Calculated properties

| Crystal | Space group | System | Method | Result |
|---|---|---|---|---|
| orthorhombic LaY | #59 | - | r2SCAN | average Bader volume of La 37.5 Å³; average Bader volume of Y 34.0 Å³ |
| CuMgIn4S8 | R3m | - | r2SCAN | Cu 3d electron count per atom (filled states) 9.6; occupied Cu 3d band center relative to the Fermi level -2.01 eV; In 5s electron count per atom (filled states) 0.9; occupied In 5s band center relative to the Fermi level -6.30 eV; In 5p electron count per atom (filled states) 1.5; S 3p electron count per atom (filled states) 4.8 |
| Rb3CmSb2O6 | P-3m1 | - | HSE06 | calculated band gap 3.59 eV |
| C13H8BrClFNO | P-1 | - | r²SCAN+rVV10 | N 2p electron count per atom (filled states) 3.5; normalized first moment of the occupied N 2p projected density of states about the VBM -4.27 eV; Br 4p electron count per atom (filled states) 5.0; normalized first moment of the occupied Br 4p projected density of states about the VBM -2.66 eV; Cl 3p electron count per atom (filled states) 5.1; normalized first moment of the occupied Cl 3p projected density of states about the VBM -3.50 eV |
| orthorhombic VNiP<sub>2</sub> | #62 | - | r2SCAN | bare Drude plasma energy 2.85 eV; smallest eigenvalue of the unscreened plasma frequency tensor 2.40 eV; energy of the lowest-lying plasmon 21.82 eV; solar-weighted absorptance of an optically thick sample 48 %; visible transmittance T<sub>vis</sub> at a film thickness of 10 nm 23 %; hyperbolic window width 0.00 eV |
| MgAlSi | Pnma | - | r2SCAN | average interband dielectric loss factor ε″ over the 800–2500 nm band 52 |
| monoclinic Na<sub>5</sub>AuO<sub>4</sub> | #12 | - | r2SCAN | electronic band gap at the r2SCAN level without SOC 2.18 eV |
| Tl3Tm3PaS8 | R-3m | - | r²SCAN+rVV10 shifted to the HSE06 gap | zero-frequency electronic refractive index 2.40; high-frequency dielectric constant 5.74; refractive index n (λ = 589 nm) 2.60; Δn(λ → ∞) 0.022; birefringence Δn at 589 nm 0.084; direct absorption onset at α = 1 μm⁻¹ 1.87 eV |
| hexagonal K<sub>2</sub>Pb<sub>3</sub>(CO<sub>3</sub>)<sub>3</sub>F<sub>2</sub> | #194 | - | r²SCAN+rVV10 | density of states effective mass for electrons 0.65 mₑ; effective conduction band density of states (300 K) 1.3e+19 per cm³; splitting between the lowest and second-lowest conduction bands 0.24 eV; hole effective mass 1.5 mₑ; m<sub>h</sub>* (DOS) 4.4 mₑ; effective density of states at the valence band edge at 300 K 2.3e+20 per cm³ |
| rhombohedral MgCr<sub>2</sub>SnSe<sub>6</sub> | #146 | - | r2SCAN | Pugh's ratio B/G 1.89; compressional wave velocity 4.76 km/s; transverse speed of sound 2.65 km/s; mean acoustic wave velocity 2.95 km/s; Debye temperature 313 K; κ<sub>min</sub> 0.71 W/m-K |
| monoclinic C<sub>14</sub>H<sub>8</sub>I<sub>2</sub>N<sub>4</sub> | #14 | - | r²SCAN+rVV10 | m<sub>e</sub>* 5.40 mₑ |
| tetragonal Hf<sub>2</sub>ZrAgN | #123 | - | r2SCAN | electric field gradient V<sub>zz</sub> at Hf -35.1 ×10²¹ V/m²; asymmetry parameter η of the Hf EFG tensor 0.06; abs(C<sub>Q</sub>) for Hf 2864 MHz; maximum hafnium nuclear quadrupole resonance (NQR) frequency 614 MHz; electric field gradient V<sub>zz</sub> at Zr -13.0 ×10²¹ V/m²; asymmetry parameter η of the Zr EFG tensor 0.00 |
| monoclinic BiMgO<sub>3</sub> | #14 | - | GW (G₀W₀@r²SCAN) | calculated band gap 2.64 eV |
| monoclinic Sr<sub>4</sub>Pt<sub>2</sub>Bi<sub>5</sub> | #10 | - | r²SCAN+rVV10 | volume per atom 31.0 Å^3/atom |
| tetragonal NaIn<sub>4</sub>I<sub>5</sub> | #87 | - | HSE06 | calculated band gap 2.10 eV |
| orthorhombic Ta<sub>6</sub>RhIr<sub>5</sub> | #71 | 193Ir Mössbauer effect | r2SCAN | ⟨δ⟩ relative to Ir metal 0.97 mm/s |
| CsGd2CuTeS3 | Cmcm | - | r²SCAN+rVV10 | normalized first moment of the occupied Cu 3d projected density of states about the VBM -1.66 eV; Te 5s electron count per atom (filled states) 1.7; normalized first moment of the occupied Te 5s projected density of states about the VBM -10.36 eV; Te 5p electron count per atom (filled states) 4.7; normalized first moment of the occupied Te 5p projected density of states about the VBM -1.74 eV; S 3p electron count per atom (filled states) 4.8 |
| monoclinic Ce<sub>2</sub>NiIr | #11 | - | r2SCAN | first-neighbor distance r(Ce–Ni) 2.79 Å; first-neighbor distance r(Ce–Ir) 2.80 Å |
| tetragonal Ca<sub>2</sub>Cu<sub>4</sub>InSn<sub>3</sub> | #115 | - | r2SCAN | abs(C<sub>Q</sub>) for In 137 MHz; maximum indium nuclear quadrupole resonance (NQR) frequency 22.9 MHz |
| monoclinic SrMgGe<sub>2</sub>O<sub>6</sub> | #15 | - | r2SCAN | volume per atom 12.5 Å^3/atom |
| monoclinic Na<sub>6</sub>BrCl<sub>5</sub> | #12 | - | r2SCAN | volume per atom 22.8 Å^3/atom |
| RbPF6 | R-3m | - | r2SCAN | heat of formation -3.02 eV atom⁻¹ |
| orthorhombic Sr<sub>2</sub>Cu<sub>2</sub>CoAlO<sub>7</sub> | #46 | - | r²SCAN+U | m<sub>e</sub>* 4.10 mₑ |
| trigonal CuZnSb<sub>2</sub> | #164 | - | r2SCAN | electric field gradient V<sub>zz</sub> at Cu -0.07 ×10²¹ V/m²; asymmetry parameter η of the Cu EFG tensor 0.00; abs(C<sub>Q</sub>) for Cu 0.363 MHz; maximum copper nuclear quadrupole resonance (NQR) frequency 0.181 MHz; electric field gradient V<sub>zz</sub> at Zn -1.83 ×10²¹ V/m²; asymmetry parameter η of the Zn EFG tensor 0.00 |
| orthorhombic K<sub>2</sub>InCrF<sub>6</sub> | #59 | - | r²SCAN+U | volume per atom 18.2 Å^3/atom |
| MgNiRh | Imma | - | r2SCAN | average Bader volume of Mg 5.7 Å³; average Bader volume of Ni 14.9 Å³; average Bader volume of Rh 22.1 Å³ |
| YHf3 | P63/mmc | - | r2SCAN | Hf–Hf nearest-neighbor distance 3.15 Å; first-neighbor distance r(Y–Hf) 3.25 Å |
| tetragonal YSc<sub>5</sub>In<sub>4</sub> | #123 | - | r2SCAN | elastic stiffness constant C<sub>11</sub> 86.9 GPa; elastic stiffness constant C<sub>12</sub> 48.0 GPa; elastic stiffness constant C<sub>13</sub> 60.3 GPa; elastic stiffness constant C<sub>33</sub> 72.6 GPa; elastic stiffness constant C<sub>44</sub> 56.6 GPa; elastic stiffness constant C<sub>66</sub> 43.4 GPa |
| rhombohedral Rb<sub>3</sub>Sc<sub>3</sub>CrTe<sub>8</sub> | #166 | - | r²SCAN+rVV10 | Cr spin moment magnitude (with SOC) 3.20 Bohr magnetons |
| tetragonal PdAlCr<sub>4</sub>S<sub>8</sub> | #119 | - | r²SCAN shifted to the HSE06 gap | zero-frequency electronic refractive index 3.06; high-frequency dielectric constant 9.38; refractive index n (λ = 589 nm) 3.66; Δn(λ → ∞) 0.149; birefringence Δn at 589 nm 0.118; direct absorption onset at α = 1 μm⁻¹ 1.40 eV |
| tetragonal HgCdSe<sub>2</sub> | #122 | - | r²SCAN+rVV10 | average Bader volume of Hg 27.2 Å³; average Bader volume of Cd 22.3 Å³; average Bader volume of Se 32.6 Å³ |
| orthorhombic La<sub>3</sub>Ni<sub>2</sub>Sn<sub>7</sub> | #65 | - | r2SCAN | average interband dielectric loss factor ε″ over the 800–2500 nm band 46 |